| compound | symmetry | system | functional | remark | result |
|---|---|---|---|---|---|
| Gd-doped polar orthorhombic HfO2 (Pca2₁) with Gd on 6.25% of cation sites and charge-compensating vacancies on 1.56% of O sites | - | clamped to the polar phase's (001) plane at -1% biaxial strain, in its own lowest orientation, one quasi-random Hf30Gd2O63 cell | r2SCAN+rVV10 | - | V per cation 33.11 Å³; mean biaxial stress (tension positive) -4.8 GPa |
| AlN (aluminum nitride) | - | Mg_i, neutral, 1e20 defects/cm³, averaged over directions | r2SCAN + T-matrix and Boltzmann transport | this method missed its lab check | lattice thermal conductivity at 300 K with defect scattering from force-constant changes only (defect mass neglected) 131 W/(m·K) |
| Al-terminated NiAl(100) with one Ni atom 1.4 Å below the surface replaced by Mo | - | - | BEEF-vdW on rescaled rev-vdW-DF2 geometries | the same calculation in rev-vdW-DF2 missed its lab check on pure metals; the clean slab may be magnetic | E_sub (Mo from Mo(s), Ni to FM Ni(s)) 1.08 eV |
| amorphous In-Ga-Zn oxide (In:Ga:Zn = 4:1:1) | - | O atom (of a hydroxyl; neighbours Ga at 2.12 Å (which has 5 O), In at 2.19 Å (6 O), In at 2.29 Å (6 O); H at 0.986 Å; 0.99 Å from the defect) at interstitial H (charge +1; as a hydroxyl; nearest metals Ga at 2.7 Å, Ga at 2.7 Å, In at 2.8 Å, In at 2.8 Å and In at 3.0 Å), 1 eV broadening, energy scale calibrated to ZnO's measured peak | r2SCAN with half a core hole | such values missed their lab check; a learned potential made the glass | photon energy at which the O K-edge absorption cross section first reaches 0.25 Mb 533.29 eV; O K-edge XAS centroid (528–548 eV) 540.24 eV; O K-edge XANES peak energy (peak 1 of 3) 534.8 eV; position of the 2nd of 3 oxygen K-edge absorption peaks 539.8 eV; O K-edge photoabsorption peak location (no. 3 of 3) 541.8 eV |
| InP (indium phosphide) | - | Tc_In, net spin 2 μB at charge +2 and 1 μB at charge +1 | HISS | such values missed their lab check | structural relaxation energy of the q = +2 state from the atomic positions of the q = +1 state 0.12 eV; Huang–Rhys factor in charge state +2, starting from the geometry of charge state +1 5.9; effective harmonic phonon energy of the q = +2 potential energy curve in the +2/+1 configuration coordinate diagram 18 meV; structural relaxation energy of the q = +1 state from the atomic positions of the q = +2 state 0.13 eV; Huang–Rhys factor in charge state +1, starting from the geometry of charge state +2 5.9; effective harmonic phonon energy of the q = +1 potential energy curve in the +2/+1 configuration coordinate diagram 19 meV |
| Sn at the Σ5 (001) twist grain boundary in fcc Rh | - | one solute atom per 0.72 nm² | RPBE | the same calculation in r2SCAN missed its lab check | E_seg at the most favorable segregation site, relative to a substitutional site in bulk Rh (negative if bound) -0.52 eV |
| diffusion of the O vacancy along the (100) twin boundary in monoclinic ZrO2 | - | charge 0 | r2SCAN meta-GGA | this method missed its lab check; a carrier is delocalized, so it depends on the cell's size; not relaxed in its magnetic state | minimum migration barrier over directions, relative to the bulk value -0.16 eV; migration barrier in the easiest direction minus the bulk's, plus the segregation energy -0.13 eV |
| adsorbed H atom on Cl-precovered Ir(111), Cl precoverage 7.8 × 10¹⁴ cm⁻² | - | 1.03 nm² cell | rev-vdW-DF2 | the search may have missed a lower arrangement of the layer | Bader net charge Q_ads -0.02 e; ΔΦ (after minus before adsorption) 0.08 eV; upper end of the adsorbate's harmonic vibrational spectrum 2160 cm^-1 |
| antimonselite (Sb2Se3) | - | Au_Sb, on the 4c site with 6 Se neighbours at a mean 2.95 Å | DD-RSH-CAM | - | shortest Au–Se bond length, q = +4 2.46 angstrom; distance of the Au atom from the lattice site, charge +4 0.65 angstrom; shortest Au–Se bond length, q = 0 2.50 angstrom; distance of the Au atom from the lattice site, charge 0 0.96 angstrom; shortest Au–Se bond length, q = -1 2.57 angstrom; distance of the Au atom from the lattice site, charge -1 0.94 angstrom |
| the reaction RhCl3* → RhCl2* + Cl* on Si-terminated MnP-type RhSi(011) (axes b < a < c) precovered with 7.6 CH3 per nm² | - | 1.58 nm² cell | RPBE//rev-vdW-DF2 | the layer rearranges into a higher form than its reference, and a lower one may exist; the search may have missed a lower arrangement of the layer | transition-state energy relative to the gas-phase reactant 0.27 eV; transition-state energy relative to that on the clean surface, both referenced to the gas phase 3.15 eV |
| single Mn adatom on the uncovered wurtzite ZnO(10-10) surface | - | - | transition-state theory on PBEsol with r2SCAN+rVV10's prefactor | the same calculation in r2SCAN+rVV10 missed its lab check on barriers; the adatom is metastable, as it's lower once it enters or rearranges the surface | single-path hopping rate in the second most favorable direction at 25 °C 2.7e-13 s⁻¹; single-path hopping rate in the second most favorable direction at 100 °C 4.2e-08 s⁻¹; single-path hopping rate in the second most favorable direction at 250 °C 0.034 s⁻¹; single-path hopping rate in the second most favorable direction at 400 °C 64 s⁻¹ |
| m-HfO2 | - | C_O–La_Hf, charge -2, spin 1/2, on the O site with 4 Hf at a mean 2.20 Å, about C1 symmetry, nucleus: Hf with 6 O at 2.09 to 2.26 Å and 1 C at 2.20 Å, 2.2 Å from the atom with the most spin | HSE06 hybrid DFT | the isotropic part lacks core polarization | ¹⁷⁷Hf principal hyperfine coupling constant (smallest in magnitude) -20.4 MHz; ¹⁷⁷Hf HFC principal value Aii (second largest in magnitude) -22.3 MHz; ¹⁷⁷Hf principal hyperfine coupling constant (largest in magnitude) -23.5 MHz |
| pristine Pt(111) | - | C atom (bonded to 3 H and Si; one of 3 alike) of intact adsorbed SiMe3(NMe2), coverage 0.94 per nm² | r2SCAN ΔSCF on r2SCAN+rVV10 geometries | its lab check passed, but had no case like this | C 1s core-level binding energy (CLBE, Fermi-level reference, aligned to one measured peak) 283.60 eV |
| Ru | Fm-3m | in shear on (111) along [11-2], other stresses relaxed | r2SCAN meta-GGA | - | stiffness of the softest long-wavelength acoustic mode at a shear strain of 7% 130.5 GPa |
| 3C-SiC | - | B_C–B_C, 3C polytype, charge +1, spin 1/2, about Cs symmetry, nucleus: Si with 3 C at 1.88 to 1.89 Å and 1 B at 1.94 Å, 1.94 Å from the atom with the most spin, mean of 2 alike | PBEsol on HSE06 geometries | probably depends on the cell's size; the isotropic part lacks core polarization | ²⁹Si isotropic hf coupling (Axx + Ayy + Azz)/3 5.67 MHz; anisotropic ²⁹Si hyperfine constant b (A∥ = a + 2b) -0.38 MHz |
| galena (PbS) | Fm-3m | Cr_Pb | r2SCAN+rVV10 with HSE06 band edges | spin-orbit coupling matters here, and is left out; less sure for a partly filled d or f shell; this method missed its lab check | (+/0) thermodynamic transition level above the valence band edge 0.57 eV; (+/0) thermodynamic transition level below the conduction band edge 0.23 eV |
| model 2 of the SiO2/Si(001) interface | - | Si atom (bonded to 1 H at 1.50 Å, 2 O at 1.64 Å and 1 Si at 2.28 Å; bonded to the added H; 0.5 Å into the amorphous SiO2 from the interface) at interstitial H (charge 0; spin moment 1 μB; 0.1 Å into the Si from the interface) in a stack | r2SCAN ΔSCF on HSE06 geometries | atoms' shifts narrowly missed their lab check; one small model of the interface; the mean of any spin-split line; the frozen core made Si's shifts 12% too large in test molecules; includes this model's interface dipole | Si 2p BE shift (zero at the mean line inside defect-free Si) 1.91 eV |
| Ta(NtBu)(NEt2)3 adsorbed on Si0.5Ge0.5(100), with OH on each dimer's Si and H on its Ge, on alternate sides of the row | - | coverage 0.41 per nm², intact | ωB97M-V//r2SCAN+rVV10 | not checked against measurements; one random arrangement of the alloy | adsorption energy, negative when adsorption is favourable -1.18 eV |
| amorphous CaMgSi2O6 | - | reaction Ca-O + NH3 → Ca-NH2 + H-O of one molecule with one Ca-O bond, at one 2.31 Å bond picked for a low transition state and for a low product, with the attacked Ca bonded to 6 O, and the leaving O to 1 Si and 2 Ca at angles of 108° and 132° to the bond | rev-vdW-DF2 on r2SCAN+rVV10 geometries | barely checked against measurements; a learned potential made the glass; other bonds change too; probably about 0.2 eV too low, to judge by coupled cluster on molecules; the search is unsure in glasses with a metal; the attacked bond doesn't fully break | relative TS energy ΔETS (w.r.t. the gas-phase reactant and guest-free glass) 0.83 eV |
| the aqueous cleavage of the Zn-O bond of Zn(OH)(H2O)2-OIn(OH)2(H2O) (a cluster model of an oxide of In, Ga, Zn or Sn, such as IGZO or ITO) by HF with H3O⁺ | - | 3 further explicit waters, etchant at 1 mol/L, its parts already together, a path on which the metal first binds the new group | LC-ωPBE-D3(BJ)/SMD//B3LYP-D4 | this method missed its lab check; the change with temperature is unreliable; the metal has fewer neighbors than in many solids, so may react far more easily than its film; the metal may hold too few waters; ωB97M-V's barriers on metals are below measured ones; forms with a further bridge, which can be much lower, were left out | base-10 logarithm of the per-bond Eyring rate in s⁻¹ at 80 °C and a pre-associated etchant concentration of 1 mol L⁻¹ 8.0 |
| β-Si3N4 | - | Cd_Si, charge -1, spin 1/2, about Cs symmetry, nucleus: Cd with 4 N at 2.04 to 2.14 Å, part of the defect, 2.14 Å from the atom with the most spin | DD-PBE0 on HSE06 geometries | the isotropic part lacks core polarization | Fermi contact coupling constant of ¹¹¹Cd 65.1 MHz; axial hyperfine parameter b of ¹¹¹Cd (defined by A∥ = a + 2b) 4.49 MHz |
| interstitial Sb in amorphous La2O3 | - | charge +2, mean over cells' lowest sites | r2SCAN meta-GGA | a learned potential made the glass | Bader charge on the Sb atom 1.22 e; total magnetic moment 1 μB |
| Mo substituting for Co at the coincidence interface of Si-terminated CoSi2(111) with Ta-terminated WC-type TaN(0001) | - | one solute atom per 0.86 nm², matched at 7:12 surface cells, rotated by 10.9°, TaN strained by -2.2% and -2.2% | r2SCAN meta-GGA | not checked against measurements; an idealized interface, with no sites tried inside the TaN | segregation energy from its most stable form, off the lattice sites beside an empty Co site, in bulk CoSi2 (negative if bound) (most stable site) -1.50 eV |
| amorphous indium gallium zinc oxide with an atomic ratio of In:Ga:Zn = 3:1:2 | - | In atom (neighbours O at 2.10, 2.14, 2.17, 2.25 and 2.33 Å; H at 1.90 Å; nearest metal In at 3.05 Å; 1.9 Å from the defect) at interstitial H (charge -1; as H on metal; nearest metals In at 1.9 Å, In at 2.0 Å, Zn at 2.3 Å, Zn at 2.8 Å and In at 3.2 Å) | HSE06 ΔSCF on r2SCAN geometries | not checked against measurements; a learned potential made the glass; usually not the lowest form at this charge; without the cell's charged background, about 0.2 eV higher per unit of positive charge | XPS chemical shift ΔEb of the In 3d level relative to its mean in the defect-free film -0.04 eV |
| bilayer of α-In2Se3-type Al2Te3 (fourfold side up) on α-In2Se3-type Al2Te3 (fourfold side down) midway between AbBcA BaCcB and AbBcA CbAaC stacking | - | sites lettered from the bottom, anions in capitals | optB86b-vdW | not checked against measurements; sensitive to the choice of valence shells | relative energy ΔE (reference: AbBcA BaCcB stacking) 21.73 meV per unit cell; van der Waals gap (distance between facing atomic planes) 3.522 angstrom |
| diamond (C) | - | As_C–C_i, charge +2, spin 1/2, about Cs symmetry, nucleus: C with 3 C at 1.52 to 1.53 Å and 1 As at 1.81 Å, 4.11 Å from the atom with the most spin | HSE06 hybrid DFT | - | ¹³C isotropic hyperfine parameter a_iso 20.6 MHz; b(¹³C) (where A∥ = a + 2b) 4.74 MHz; local spin population from Voronoi analysis 0.036 electrons; s-projected spin magnetization within the atom's PAW sphere 0.004 electrons; PAW-sphere p spin population of the atom 0.025 electrons |
| •C≡Si3 defect near the Al2O3/4H-SiC(0001) interface | - | 0.9 Å into the 4H-SiC from interface 2, the C face, (000-1), of 4H-SiC against Al2O3, total charge 0, reaction: C-H + H′2 → C-H′ + HH′ | HISS | one path at one site in one model; the same calculation in HSE06 missed its lab check | reaction energy -0.01 eV |
| alpha-Al2O3 | R-3c | Zn_Al–Zr_Al, charge +1, spin 1/2, about C1 symmetry, nucleus: O with 3 Al at 1.86 to 1.94 Å and 1 Zn at 2.20 Å, 2.7 Å from the atom with the most spin | PBEsol on HSE06 geometries | - | ¹⁷O A_iso -3.18 MHz; anisotropic ¹⁷O hyperfine coupling constant b (A∥ = a + 2b) -5.34 MHz; e²qQ/h for ¹⁷O 2.28 MHz; local spin population from Voronoi analysis 0.032 electrons |
| Au | Fm-3m | freestanding 0.71-nm-thick (111)-oriented thin film, 3 atomic layers, with 6.8 O atoms/nm² adsorbed in an ordered layer on the top face, 300 K, current along [1-21] | PBEsol on rescaled r2SCAN geometries | not checked against measurements; partly reconstructed from the ideal cut | ballistic conductance per width G/W at -0.2 eV relative to the Fermi level 4.86 G₀/nm; ballistic conductance per width G/W at -0.1 eV relative to the Fermi level 4.96 G₀/nm; ballistic conductance per width G/W at +0.1 eV relative to the Fermi level 5.00 G₀/nm; ballistic conductance per width G/W at +0.2 eV relative to the Fermi level 5.00 G₀/nm |
| a free-standing (0001) film of 7 cation layers cut from wurtzite (P63mc) AlN | - | 2×2 cell, with 3 × (OH⁻ added on the positive face and H⁺ added on the negative face), doped with 1 Y for Al per 33 Å² cell, dopants in the outermost cation layer at the polarization's positive face | r2SCAN on r2SCAN+rVV10 geometries | not checked against measurements; includes a lasting rearrangement of the host | solution energy (taking up rock-salt YN and giving off wurtzite AlN) -1.127 eV per Y |
| Ba-substituted Pbca Hf0.5Zr0.5O2 (antipolar orthorhombic), Ba/(all cations) = 3.12%, compensating O vacancy site fraction = 1.56% | - | clamped to the polar phase's (001) plane at +1% biaxial strain, in its own lowest orientation, one quasi-random Zr16Hf15BaO63 cell | HSE06 on r2SCAN+rVV10 geometries | not checked against measurements | E_HOMO − E_HOMO(polar Pca2_1 film), anion-aligned -0.07 eV; conduction-band offset relative to the polar Pca21 film (anion-aligned) 0.11 eV |
| monoclinic Ga2O3 | - | Li_Ga–Vac_O, charge +1, spin 1/2, on the Ga site with 4 O at a mean 1.84 Å and the O site with 3 Ga at a mean 1.91 Å, about C1 symmetry, nucleus: Ga with 6 O at 1.92 to 2.07 Å, 2.03 Å from the atom with the most spin | HSE06 hybrid DFT | the isotropic part lacks core polarization | gallium-69 contact hyperfine constant -50.3 MHz; b(⁶⁹Ga) (axial hf term, A∥ = a + 2b) -0.41 MHz |